Simulation summary

Task: estimate the WC result for KNaSe(001) (Pnma) (8.8 Å thin film) (remark: doubtful: it includes the strain energy of another functional's geometry).
Answer: surface energy 0.3 J/m2

Q: What does LDA give for SnGeSeTe(11$\bar{2}$0) (R3m) (6.3 Å thin film) (remark: doubtful: it includes the strain energy of another functional's geometry)?
A: The surface energy is 0.6 J/m2.

Task: estimate the PBEsol result for Al$_{5}$PAs$_{3}$Sb(11$\bar{2}$0) (R3m) (6.1 Å thin film).
Answer: surface energy 0.8 J/m2

Task: estimate the SCAN result for Ga$_{2}$AlAs$_{3}$(11$\bar{2}$0) (P3m1) (6.1 Å thin film) (remark: doubtful: it includes the strain energy of another functional's geometry).
Answer: surface energy 0.8 J/m2

Q: What does r2SCAN give for the (001) surface of RuNi2Si6 (Immm) (5.8 Å film) (remark: doubtful: it includes the strain energy of another functional's geometry)?
A: The surface energy is 1.8 J/m2.

Task: estimate the PBE result for α-gallium oxide(0001) (R$\bar{3}$c) (4.5 Å thin film).
Answer: surface energy 1.0 J/m2

Q: What does r2SCAN give for costibite cobalt antimony sulfide(100) (7.2 Å thin film) (remark: doubtful: it includes the strain energy of another functional's geometry)?
A: The surface energy is 1.3 J/m2.

Q: What does PBE give for the (0001) surface plane of tistarite (titanium(III) oxide) (6.9 Å thin film) (remark: doubtful: it includes the strain energy of another functional's geometry)?
A: The surface energy is 1.6 J/m2.

Q: What does LDA give for Ge$_{2}$Sb$_{2}$Se$_{5}$(010) (Cm) (11.2 Å thin film)?
A: The surface energy is 0.3 J/m2.

Task: estimate the PET-OMat-S (machine-learned potential) result for the (11-20) surface of ZnSnAsSb (R3m) (10.6 Å film).
Answer: surface energy 0.4 J/m2

Q: What does PBE give for HfZrN$_{2}$(110) (P4/mmm) (11.4 Å thin film)?
A: The surface energy is 1.4 J/m2.

Q: What does PW91 give for the (010) surface plane of Ta$_{2}$O$_{5}$ (tantalum pentoxide) (Cmmm) (13.0 Å thin film) (remark: doubtful: it includes the strain energy of another functional's geometry)?
A: The surface energy is 0.6 J/m2.

Task: estimate the PET-OMat-S (machine-learned potential) result for K$_{5}$Sr$_{2}$Bi$_{3}$(100) (I4/mmm) (8.6 Å thin film).
Answer: surface energy 0.3 J/m2

Q: What does PBEsol give for In$_{5}$NP$_{3}$As(010) (Imm2) (8.2 Å thin film)?
A: The surface energy is 0.6 J/m2.

Q: What does PBEsol give for AuGaSeTe(11$\bar{2}$0) (R3m) (6.4 Å thin film)?
A: The surface energy is 0.2 J/m2.

Q: What does RPBE+D3 give for InGaNAs(11$\bar{2}$0) (P3m1) (5.6 Å thin film) (remark: doubtful: it includes the strain energy of another functional's geometry)?
A: The surface energy is 0.3 J/m2.

Task: estimate the EAM (force field) result for AlCu(110) (P4/mmm) (5.9 Å thin film).
Answer: surface energy 1.4 J/m2

Q: What does EAM (force field) give for Fe$_{3}$Ni(110) (Fm$\bar{3}$m) (4.0 Å thin film)?
A: The surface energy is 1.6 J/m2.

Task: estimate the MS2 result for Si$_{3}$GeC$_{2}$(010) (Cc) (5.1 Å thin film) (remark: doubtful: it includes the strain energy of another functional's geometry).
Answer: surface energy 1.6 J/m2

Q: What does PET-OMAD-S (machine-learned potential) give for PdPt(100) (P4/nmm) (4.1 Å thin film)?
A: The surface energy is 2.1 J/m2.

Task: estimate the PBE result for GeSiCSn(11$\bar{2}$0) (P3m1) (5.6 Å thin film) (remark: doubtful: it includes the strain energy of another functional's geometry).
Answer: surface energy 0.9 J/m2

Q: What does r2SCAN give for the (11-20) surface of AlBN2 (P3m1) (5.7 Å film)?
A: The surface energy is 0.8 J/m2.

Experiment gives SiO2 (quartz, P3121) a mean surface energy of 0.78 J/m² (powder).
Task: estimate the PBE result for alpha-quartz silica(0001) (P3$_{1}$21) (7.3 Å thin film) (remark: doubtful: it includes the strain energy of another functional's geometry).
Answer: surface energy 2.2 J/m2

As measured, In (phase not stated) has a mean surface energy of 0.674 J/m² (high temperature, printed temperature unit doubtful).
Task: estimate the PBE result for the (10$\bar{1}$0) surface plane of In (indium) (R$\bar{3}$m) (9.3 Å thin film).
Answer: surface energy 0.3 J/m2

In experiments on Ti (phase not stated), the mean surface energy is 1.69 J/m² (at melting point).
Q: What does RPBE give for ω-titanium(10$\bar{1}$0) (16.7 Å thin film)?
A: The surface energy is 1.9 J/m2.

Task: estimate the PET-MAD-S 1.6 (machine-learned potential) result for the (11-20) surface of TaCu (R-3m) (6.9 Å film).
Answer: surface energy 2.0 J/m2

In the lab, Pd (fcc, Fm-3m) shows a mean surface energy of 2.1 J/m².
Q: What does r2SCAN give for the (110) surface plane of Pd (palladium) (Fm$\bar{3}$m) (5.5 Å thin film) (remark: doubtful: it includes the strain energy of another functional's geometry)?
A: The surface energy is 1.9 J/m2.

Task: estimate the PBEsol result for rutile-type magnesium hydride(100) (15.6 Å thin film).
Answer: surface energy 0.7 J/m2

Measurements on the (110) surface of GaP (F-43m) find a surface energy of 1.5 J/m² (single crystal, (110) face, indentation bend fracture).
Q: What does PET-OMat-S (machine-learned potential) give for zinc-blende gallium phosphide(110) (F$\bar{4}$3m) (15.4 Å thin film)?
A: The surface energy is 0.7 J/m2.

Q: What does r2SCAN give for the (11-20) surface of Al4PAs2Sb (R3m) (10.2 Å film) (remark: doubtful: it includes the strain energy of another functional's geometry)?
A: The surface energy is 0.7 J/m2.

Task: estimate the PBE result for PtNiSi$_{2}$(010) (Pmc2$_{1}$) (11.5 Å thin film) (remark: doubtful: it includes the strain energy of another functional's geometry).
Answer: surface energy 2.1 J/m2

Q: What does PBE give for the (010) surface plane of Ag$_{2}$S (silver sulfide) (Cmcm) (3.7 Å thin film)?
A: The surface energy is 0.1 J/m2.